| formula | symmetry | functional | calculated bandgap energy [eV] |
|---|---|---|---|
| Cs2BaI4 | I-42d | HSE06 hybrid DFT | 4.72 |
| MgZn₂BeTe₄ | I4̄, #82 | DD-r2SCANH with spin-orbit coupling | 2.92 |
| Mn₂(BF₄)F₃ | C2, #5 | HSE06 hybrid DFT | 5.65 |
| LiCrO₂ | P6₃mc, #186 | r2SCAN+rVV10 | 3.00 |
| Li₇Sn₂ | Cmmm, #65 | GGA-PBE | 0.00 |
| KIO2F2 | Pca21 | PBE0 | 6.75 |
| Ca2SBr2 | P-3m1 | G0W0 with spin-orbit coupling | 5.97 |
| Tl2TeCl6 | Fm-3m | DD-RSH-CAM with spin-orbit coupling | 3.80 |
| UOF2 | Cmcm | r2SCAN meta-GGA | 0.63 |
| TiMo2N2 | R-3m | r2SCAN meta-GGA | 0.00 |
| Ni₉O₁₀ | C2/m, #12 | r2SCAN+U | 0.18 |
| TlGaAlF₇ | C2/m, #12 | HSE06 hybrid DFT | 5.67 |